Formula; Symmetry; Case; Theory; Result
Ti2CuAl; Pmmm; -; GGA-PBEsol; density of states within about 0.2 eV of the Fermi level 0.872 states/eV per atom
cubic Cu4As6N12O; I-43m, #217; at 9 GPa; PBEsol+DMFT; "largest lasting moment of a d shell in the paramagnet 0.901 μB; largest instantaneous moment of a d shell 0.965 μB"
ScMn2; Fd-3m; -; vdW-DF-cx; energy of formation -0.2 eV/atom
hexagonal Sc3TiO2; P6_3/mmc, #194; at 6 GPa; r2SCAN meta-GGA; volume 14 Å³/atom
orthorhombic Cu4In4Se7S; Imm2, #44; -1.2% uniaxial strain along [010]; PET-OMAD-S (machine-learned potential); volume 24 Å³/atom
orthorhombic chromium diarsenide; Cmc2_1, #36; -; RPA@r2SCAN; energy of formation -0.1 eV/atom
rhombohedral HfZr2S3Se3; R3, #146; -; LDA (VWN); computed smallest direct gap 1.161 eV
MgCd2Te3; Cm; Cm order; r2SCAN meta-GGA; energy of formation -0.7 eV/atom